TaN in P-62m (ε-phase structure, in tension along [0001], other stresses relaxed) was studied in r2SCAN, where its interatomic distance of the most elongated Ta-N neighbor pair at 12.5% strain in tension equals 2.262 Å, its interatomic distance of the most elongated Ta-N neighbor pair at 15% strain in tension equals 2.283 Å and its interatomic distance of the most elongated Ta-N neighbor pair at 17.5% strain in tension equals 2.307 Å.